Simulation summary

According to r2SCAN, Sc2SiBSe (R3m) (spin-orbit: if heavy) has a phonon-limited resistivity at 300 K along the best direction in r2SCAN, with any correction for spin-orbit coupling of 11.45 μΩ cm, a ratio of the highest to the lowest resistivity by direction in r2SCAN, with any correction for spin-orbit coupling of 5.19, a phonon-limited resistivity at 77 K by Ziman's formula in r2SCAN, with any correction for spin-orbit coupling of 1.30 μΩ cm, a rise of the phonon-limited resistivity with temperature at 300 K in r2SCAN, with any correction for spin-orbit coupling of 0.427 % per K, a Drude lifetime of the electrons at 300 K in r2SCAN, with any correction for spin-orbit coupling of 17.2 fs and a plasma energy in r2SCAN, with any correction for spin-orbit coupling of 4.26 eV.
According to r2SCAN, Mg4RhPd (P4/nbm) has a phonon-limited resistivity at 300 K along the best direction in r2SCAN, with any correction for spin-orbit coupling of 4.97 μΩ cm.